cubic BMgNi3 [Pm-3m, #221]
functional: r²SCAN
CIELAB lightness: 79
color coordinate a*: 2
color parameter b*: 11
chroma (C*_ab): 12

tetragonal Mo2PdV3 [P4/mmm, #123]
functional: r²SCAN
CIELAB lightness: 83
color coordinate a*: 2
color parameter b*: 6
chroma (C*_ab): 6

orthorhombic GeMoPt2Si2 [Pmc21, #26]
functional: r²SCAN
CIELAB lightness: 74
color coordinate a*: 0.00
color parameter b*: 0.00
chroma (C*_ab): 0.00

rhombohedral Au2Zn15Zr2 [R-3m, #166]
functional: r²SCAN
CIELAB lightness: 76
color coordinate a*: 2
color parameter b*: -2
chroma (C*_ab): 2